Simulation summary

1. Ti in place of one Si atom 2.7 Å below the Si-terminated hexagonal MoSi2(10-11) surface: RPBE on rescaled rev-vdW-DF2 geometries (remark: the same calculation in rev-vdW-DF2 missed its lab check on pure metals) substitution energy of Ti for Si relative to bulk Ti and bulk Si 0.26 eV, solute segregation energy (zero at the corresponding site 4.5 Å deep, negative where this site is more stable) -0.31 eV